DFT (r2SCAN) predicts that a Sr2CaO3(10-11) slab (P-3m1) (top layer half a plane of Sr, then O and Ca, from the bulk band edges) has an electron affinity of -0.4 eV.
DFT (r2SCAN) predicts that a Ba3MgTa2O9(0001) slab (P-3m1) (top layer half a plane of Mg, then Ba, from the bulk band edges) has an electron affinity of 0.2 eV.
r2SCAN+rVV10 predicts that a Ba6TeSe2S3(100) slab (C2/m) (top layer Ba2TeS, then BaSeS, from the bulk band edges) has an electron affinity of 2.6 eV.
DFT (r2SCAN) gives a RbNbO3(010) slab (P-1) (top layer half a plane of Rb, then O, from the bulk band edges) an electron affinity of -0.1 eV.
r2SCAN+U gives the (001) surface of BaMn2O3 (Immm) (ending in Mn over O, from the bulk band edges) an electron affinity of 1.9 eV.
DFT (r2SCAN) predicts that an alpha-ZnMoO4(010) slab (top layer half a plane of O, then ZnO (out of Zn2MoO2), Mo, O, half a plane of O and 2 O, from the bulk band edges) has an electron affinity of 4.0 eV.
DFT (r2SCAN) predicts that the (10-1) surface of PdScF6 (P-1) (ending in F over 2 F, from the bulk band edges) has an electron affinity of 7.0 eV.
hybrid DFT (HSE06) gives an IrP2(010) slab (P21/c) (top layer P, then Ir, from the bulk band edges) an electron affinity of 4.9 eV.
hybrid DFT (HSE06) predicts that an AgB2S4O16(110) slab (P-1) (top layer O, then half a plane of O, S (out of SO), O (out of SO), half a plane of O, O, B, S, O and O, from the bulk band edges) has an electron affinity of 7.9 eV.
DFT (r2SCAN) gives an AlN(110) slab (P42/mnm) (top layer half a plane of Al2N2, then AlN, from the bulk band edges) an electron affinity of 1.7 eV. Experimentally, AlN (P63mc) has an electron affinity of 1.9 eV.
DFT (r2SCAN) predicts that a Ca6NbO8(110) slab (Fm-3m) (top layer half a plane of Ca, then 2 O, from the bulk band edges) has an electron affinity of 2.6 eV.
hybrid DFT (HSE06) gives a (10-10) slab of low quartz (SiO2) (top layer Si, then O, from the bulk band edges) an electron affinity of 3.3 eV. Experiment gives SiO2 (phase not stated) an electron affinity of 0.9 eV.
hybrid DFT (HSE06) gives the (10-14) surface of MgIn2N2 (R-3m) (ending in In over N, from the bulk band edges) an electron affinity of 3.2 eV.
DFT (r2SCAN) gives a TbRhO3(100) slab (Pnma) (top layer 2 O, then Tb, from the bulk band edges) (remark: 4f levels left out) an electron affinity of 3.7 eV.
hybrid DFT (HSE06) gives a Ba3Sb2O(100) slab (Pbam) (top layer Ba, then Sb, from the bulk band edges) an electron affinity of 1.7 eV.
hybrid DFT (HSE06) predicts that a ZnAl2Se4(100) slab (Fd-3m) (top layer half a plane of Zn, then 2 Se, from the bulk band edges) has an electron affinity of 3.9 eV.
DFT (r2SCAN) gives a (111) slab of ceria (CeO2) (Fm-3m) (top layer O, then Ce, from the bulk band edges) an electron affinity of 4.4 eV. In experiments on CeO2 (Fm-3m), the electron affinity is 4 eV (from conduction band minimum versus vacuum).
r2SCAN+rVV10 predicts that a Rb2CuBr3(013) slab (Pnma) (top layer 2 Br, then RbBr, from the bulk band edges) has an electron affinity of 2.5 eV.
hybrid DFT (HSE06) gives a La3ZnAlS7(0001) slab (P63) (top layer Al, then 3 S (out of 4 S) and Zn, from the bulk band edges) an electron affinity of 3.3 eV.
r2SCAN+rVV10 predicts that an In2SnTe(001) slab (I-42d) (top layer half a plane of In, then SnTe, from the bulk band edges) has an electron affinity of 4.3 eV.
hybrid DFT (HSE06) predicts that the (110) surface of Sr3Ga2P4 (C2/c) (ending in GaP over Sr, from the bulk band edges) has an electron affinity of 2.1 eV.
hybrid DFT (HSE06) predicts that an As2Se3(100) slab (Pnma) (top layer Se, then AsSe, from the bulk band edges) has an electron affinity of 4.2 eV.
hybrid DFT (HSE06) gives a double perovskite Sr2AlSbO6(100) slab (top layer Sr2O2, then AlSbO4, from the bulk band edges) an electron affinity of 0.7 eV.
hybrid DFT (HSE06) gives a BaV4O9(10-1) slab (P2/c) (top layer O, then O, from the bulk band edges) an electron affinity of 4.2 eV.